First-principles data

[hybrid DFT (HSE06)] In5N2As2Sb [Cm, #8], (010) slab, 8.0 Å film: ionization energy = 5.2 eV
[DFT (r2SCAN)] EuBaH2Cl2 [Imma, #74]: computed band gap = 0.7 eV
[HSE06+D3(BJ)] ZrW2O8 [P-3m1], sheet, 1 layer: ionization energy = 10.1 eV
[DFT (r2SCAN)] intermetallic CsLiTlBi [R3m, #160], neutral interstitial Bi, 32-atom cell, from the pure elements: formation energy = 0.8 eV
[HSEsol] SbS2 [C2/m, #12]: computed smallest direct gap = 1.403 eV
[DFT (r2SCAN)] intermetallic Ir8Al [I4/mmm, #139]: volume = 14 Å³ per atom
[B1WC] Ruddlesden–Popper Ti2Sr3O7 [I4/mmm, #139], Ba replacing Sr (12-fold site), 1 in 6: computed widest gap near the Fermi level = 3.242 eV, computed gap between filled and empty levels = 3.242 eV; vs lab value: undoped Ti2Sr3O7 (layered perovskite, I4/mmm): band gap 3.2 eV
[MACE-MPA-0 (machine-learned potential)] D019 InNi3: volume = 13 Å³ per atom